Calculated properties

We ran MS1 on the (100) surface of tetragonal ZrS (zirconium monosulfide) (P4/nmm, #129) (5.4 Å thick film) (remark: doubtful: it includes the strain energy of another functional's geometry) and found that its surface energy γ is 1.34 J m-2.

We ran PET-OMAD-S (machine-learned potential) on the (100) surface of tetragonal Nb6WPt (I4/mmm, #139) (11.4 Å thick film) and found that its surface energy γ is 2.29 J m-2.

We ran DFT-r2SCAN on MnNiCu2 (I4/mmm) and found that its theoretical Eg is 0.00 eV.

We ran DFT-HSE06 on the (010) surface of orthorhombic Zr2TiIr2In3 (Amm2, #38) (6.4 Å thick film) and found that its vacuum work function is 4.12 eV.

When Ge on the P site in orthorhombic KH2PO4 (potassium dihydrogen phosphate) (Fdd2, #43) (substituted fraction x = 1/4) is calculated with DD-RSH-CAM (remark: doubtful), the theoretical maximum bandgap in the neighbourhood of the Fermi energy is 6.258 eV. In experiments on undoped KH2PO4 (I-42d), the band gap is 6.95 eV (298 K).

We ran DFT-r2SCAN on a neutral Ga vacancy (site 1 of 7) in Ga7BAs4Sb4 (P1) (32-atom cell) and found that its average outward displacement of the defect's nearest neighbors is -0.312 Å and its maximum atomic displacement in the host lattice is 0.449 Å.

We ran DFT-HSE06 on BaMgO2 (P4/nmm) and found that its theoretical maximum bandgap in the neighbourhood of the Fermi energy is 4.167 eV and its theoretical energy of the lowest unoccupied state relative to the highest occupied state is 4.167 eV.

When Te on the Br site (site 1 of 2) in orthorhombic Cs4HBr3 (Cmmm, #65) (x_Te = 5.56%) is calculated with DFT-r2SCAN, the total spin magnetic moment of the cell is 1 μ_B and the largest single-site spin moment (m_max) is 0.793 μ_B.

When the (100) surface of monoclinic CrPd2Au6 (C2/m, #12) (11.5 Å thick film) is calculated with DFT (LDA) (remark: not the ground state; doubtful: it includes the strain energy of another functional's geometry), the surface energy γ is 1.77 J m-2.

When monoclinic Ti3VMoC5 (Cm, #8) is calculated with PET-OMAD-S (machine-learned potential), the B0 is 269 GPa.

We ran PBEsol+DMFT on Ni on the Ag site in cubic AgBC4N4 (silver tetracyanoborate) (P-43m, #215) (substituted fraction x = 1/4) and found that its highest long-lived on-site d-electron moment in the paramagnetic (PM) phase is 0.927 μ_B and its instantaneous d-shell moment (maximum over sites) is 1.067 μ_B.

We ran GAM on Pt on the Pd site (next to 6 Cu and 8 Pd) in trigonal Pd7Cu4Ga (P-3m1, #164) (substituted fraction x = 1/21) (remark: doubtful: it includes the strain energy of another functional's geometry) and found that its energy of substitution is 0.03 eV.

When the (110) surface of cubic MgScCuZn (F-43m, #216) (6.8 Å thick film) is calculated with DFT-r2SCAN, the surface energy γ is 1.34 J m-2.

When W on the Ta site in orthorhombic Ta2RuCo5 (Cmmm, #65) (substituted fraction x = 1/8) is calculated with DFT-HSE06, the electronic DOS in a window of about ±0.4 eV centered on the Fermi energy is 0.303 states/eV per atom.

We ran DFT-r2SCAN on the (110) surface of monoclinic Y2Sc2AlN5 (C2/m, #12) (12.1 Å thick film) and found that its average nearest-neighbor distance is 2.074 Å, its film thickness t from the outermost nuclear positions is 11.03 Å and its minimum atomic pair distance r_min is 1.855 Å.

We ran rev-vdW-DF2 on a nanosheet of monoclinic ordered MoSe1.5Te0.5 (P2/m, #10) (1-layer-thick film) (remark: doubtful) and found that its CBM depth below vacuum is 4.28 eV.